InGaTe2 (R3m) by HSE06 -> calculated band gap 1.1 eV
LiAu intermetallic (Fm-3m, #225), nonmagnetic calculation by HSE06 -> calculated band gap 0.0 eV
ScNi<sub>2</sub>CuBe<sub>2</sub> intermetallic (Cmmm, #65) by r2SCAN -> calculated band gap 0.0 eV
cobalt vanadium oxide (Co<sub>2</sub>V<sub>2</sub>O<sub>7</sub>) (P2<sub>1</sub>/c, #14) by r²SCAN+U -> calculated band gap 2.6 eV